PET-MAD-S 1.6 (machine-learned potential) predicts that ordered In₀.₂Ga₀.₂Al₀.₆Sb (space group R3m) has a single-crystal elastic constant C44 of 21.90 GPa, a Voigt-Reuss-Hill Poisson ratio ν_VRH of 0.279, a calculated Vickers hardness (empirical relation) of 3.787 GPa, a vL (polycrystal) of 4.141 km s⁻¹, a speed of sound (shear waves, polycrystal) of 2.294 km s⁻¹ and an elastic-constant Debye temperature TD of 243.6 K.

r2SCAN meta-GGA gives MgZn₅O₆ (space group P-3m1) (external pressure of 3 GPa) a volume change of -1.530 %.

HSE06 hybrid DFT gives Pt5In (space group P-62m) (+1.6% biaxial strain in the (0001) plane) an atomic volume of 16.0 Å³ per atom.

HSE06 hybrid DFT gives Ti₂SiC MAX phase an electronic DOS in a window of about ±0.2 eV centered on the Fermi energy of 0.281 states/eV per atom.

HSE06 hybrid DFT gives MgYAuGa (space group F-43m) a B0 of 76 GPa.

r2SCAN+rVV10 gives AgAl₃ (space group Cmcm) a calculated Eg of 0.00 eV.

rVV10 gives CaAgSCl (space group R-3m) an elastic-constant Debye temperature TD of 247.3 K.

PET-OMat-S (machine-learned potential) predicts that LiZn₂ScSe₄ (space group I-42m) has a lowest zone-center optical phonon frequency (negative if imaginary) of 67.83 cm⁻¹.